DFT results

According to DFT-r2SCAN, copper gallium disulfide [#140] has a theoretical lowest direct bandgap of 0.24 eV. Experimentally, CuGaS2 (chalcopyrite, I-42d) has a band gap of 2.43 eV (direct).